Simulation summary

Q: What does r2SCAN with HSE06 band edges give for a boron interstitial ($\mathrm{B_{i}}$) in WO$_{3}$ (P2$_{1}$/c) (at the chemical-potential limit giving the lowest formation energy, Δμ(B) = -2.89 eV (elemental reference)) (remark: a lower state may be missing; not checked against measurements)?
A: The E$_{f}$(q = +3, E$_{F}$ = E$_{VBM}$) is -7.59 eV and the E$_{form}$ (E$_{F}$ at midgap) is -2.93 eV.

Task: estimate the r2SCAN with HSE06 band edges + a polaron self-interaction correction result for beryllium-site lithium (LiBe) in wurtzite BeO (dopant-favourable growth limit, (Δμ_Li, Δμ_Be) = (-2.45, -4.85) eV with respect to the elements) (remark: not checked against measurements).
Answer: E$_{f}$(q = 0, E$_{F}$ = E$_{VBM}$) 1.69 eV